DFT results

bare (10-10) facet of hexagonal wurtzite ZnO, surface O atom (bonded to 3 Zn, and to Hf of the adsorbate; level with the adsorbate-free surface's top heavy atom; one of 2 alike) beside the adsorbed product of the step HfCl4 → HfCl3* + Cl*, coverage 0.75 per nm² by PBEsol ΔSCF on r²SCAN+rVV10 geometries (remark: its lab check passed, but had no case like this; the product may have lower forms) -> core-level O 1s binding energy (from the vacuum level of the adsorbate-free surface, calibrated to one measured line) 536.11 eV, core-level O 1s binding-energy shift (relative to the substrate's own line) 0.50 eV